Computed values

Formula	Symmetry	Functional	Result
nickel(II) iodate (Ni(IO3)2)	No. 4	r2SCAN meta-GGA	electron effective mass m_e* at 2° from a 4.3 m_0; electron effective mass m_e* along the b direction 8.6 m_0; electron effective mass along a direction 2° from the reciprocal axis c* 34 m_0
PaAuBr6	No. 2	r²SCAN+rVV10	m_e* along a 22 m_0
aluminum iodate (Al(IO3)3)	No. 173	r2SCAN meta-GGA	electron eff. mass (ab plane) 1.0 m_0; electron effective mass along c 0.89 m_0
CeSrRb2Te4	No. 10	r²SCAN+rVV10	electron effective mass m_e* along the b direction 11 m_0
Li3AlMo2O14As2	No. 2	r2SCAN meta-GGA	electron effective mass along an axis tilted 23 degrees from [1−11] 3.0 m_0; electron effective mass at 27° from the normal to the bc plane 5.3 m_0; electron effective mass along an axis tilted 10 degrees from [1−1−1] 8.8 m_0
C6H16Cl2N2	No. 14	r²SCAN+rVV10	electron effective mass m_e* at 16° from a 0.88 m_0; electron effective mass m_e* along the b direction 2.0 m_0; electron effective mass along a direction 16° from the reciprocal axis c* 2.0 m_0
BaTmF5	C2/c	r2SCAN meta-GGA	electron effective mass m_e* along the b direction 0.60 m_0; effective electron mass along a* 0.65 m_0; electron effective mass along c 0.72 m_0
CsC2O2	No. 12	r2SCAN meta-GGA	electron effective mass along a direction 6° from the reciprocal axis c* 5.9 m_0; electron effective mass m_e* along the b direction 7.8 m_0; electron effective mass m_e* at 6° from a 9.2 m_0
MoYSr2O6	No. 14	r²SCAN+U	electron effective mass m_e* along the b direction 0.69 m_0; m_e* along a 0.77 m_0; electron effective mass perpendicular to the ab plane 9.6 m_0
SnCuCsF6	No. 149	r2SCAN meta-GGA	electron eff. mass (ab plane) 0.66 m_0; electron effective mass along c 0.83 m_0
PbCo(SeO4)2	C2/m	r²SCAN+U	electron effective mass m_e* along the b direction 0.45 m_0; electron effective mass at 9° from the c axis 0.70 m_0; electron effective mass at 9° from the normal to the bc plane 1.0 m_0
C12H14N2NiO8	No. 2	r²SCAN+rVV10	electron effective mass at 16° from the c axis 2.5 m_0; electron effective mass at 17° from the normal to the bc plane 6.5 m_0; effective electron mass at 2° to the b* axis 31 m_0
GaCrVO6	P42nm	r²SCAN+U	electron eff. mass (ab plane) 3.1 m_0; electron effective mass along c 17 m_0
TiNb3O2Cl7	C2/c	r²SCAN+U	electron effective mass along an axis tilted 11 degrees from [101] 3.8 m_0; electron effective mass m_e* along the b direction 8.2 m_0; electron effective mass along an axis tilted 11 degrees from [10−1] 19 m_0
C10H4O4Pb	P-1	r²SCAN+rVV10	electron effective mass along an axis tilted 8 degrees from [1−11] 2.6 m_0; electron effective mass along an axis tilted 27 degrees from [10−1] 6.5 m_0; electron effective mass along an axis tilted 14 degrees from [011] 13 m_0
WTl2RbCl8	No. 10	r²SCAN+U+rVV10	electron effective mass at 9° from the normal to the bc plane 1.3 m_0; electron effective mass at 9° from the c axis 3.5 m_0; electron effective mass m_e* along the b direction 28 m_0
Bi2PdFeZr2	No. 122	r2SCAN meta-GGA	electron eff. mass (ab plane) 0.92 m_0; electron effective mass along c 1.5 m_0
SbSCl	Pnma	r²SCAN+rVV10	electron effective mass m_e* along the b direction 0.30 m_0; electron effective mass along c 1.6 m_0; m_e* along a 1.7 m_0
Tl2KRbBr4	No. 10	r²SCAN+rVV10	electron effective mass along c 0.38 m_0; electron effective mass m_e* along the b direction 0.39 m_0; effective electron mass along a* 0.70 m_0
Sn2Pt2ZrHf	No. 6	r2SCAN meta-GGA	electron effective mass m_e* along the b direction 0.82 m_0; electron effective mass at 19° from the normal to the bc plane 0.84 m_0; electron effective mass at 19° from the c axis 0.85 m_0
C9H13AgBr2N4S	P-1	r²SCAN+rVV10	electron effective mass along an axis tilted 12 degrees from [01−1] 4.9 m_0; electron effective mass at 9° from the normal to the bc plane 13 m_0; electron effective mass along an axis tilted 13 degrees from [011] 27 m_0
TiNa2O2S	No. 15	r2SCAN meta-GGA	electron effective mass along a direction 19° from the reciprocal axis c* 1.4 m_0; electron effective mass m_e* at 19° from a 5.8 m_0; electron effective mass m_e* along the b direction 7.0 m_0
PuMg2AgO6	No. 146	r2SCAN meta-GGA	electron eff. mass (ab plane) 3.0 m_0; electron effective mass along c 31 m_0
yttrium borate (YBO3)	No. 40	r2SCAN meta-GGA	electron effective mass m_e* along the b direction 0.44 m_0; electron effective mass along c 0.67 m_0; m_e* along a 0.88 m_0
Nb2MgS4	No. 58	r2SCAN meta-GGA	electron effective mass m_e* along the b direction 0.46 m_0; m_e* along a 0.84 m_0; electron effective mass along c 0.90 m_0
In3Tl2RbCl6	No. 12	r²SCAN+rVV10	electron effective mass along an axis tilted 11 degrees from [10−1] 0.43 m_0; electron effective mass along an axis tilted 11 degrees from [101] 0.47 m_0; electron effective mass m_e* along the b direction 0.49 m_0
KAsBr3	C2/m	r²SCAN+rVV10	electron effective mass m_e* along the b direction 1.9 m_0; effective electron mass along a* 2.3 m_0; electron effective mass along c 27 m_0
BaEuCu2S2F2	P4mm	r2SCAN meta-GGA	electron eff. mass (ab plane) 0.38 m_0; electron effective mass along c 3.2 m_0
HgK2SiTe4	No. 121	r²SCAN+rVV10	electron eff. mass (ab plane) 0.34 m_0; electron effective mass along c 0.32 m_0
ScK3F6	No. 14	r2SCAN meta-GGA	electron effective mass at 3° from the normal to the bc plane 0.61 m_0; electron effective mass perpendicular to that direction 0.62 m_0
RuLi3O4	No. 13	r2SCAN meta-GGA	electron effective mass m_e* at 2° from a 8.1 m_0; electron effective mass m_e* along the b direction 13 m_0; electron effective mass along a direction 2° from the reciprocal axis c* 14 m_0
PbCrO(BO3)	Pnma	r²SCAN+U	electron effective mass m_e* along the b direction 1.3 m_0; m_e* along a 1.5 m_0; electron effective mass along c 1.7 m_0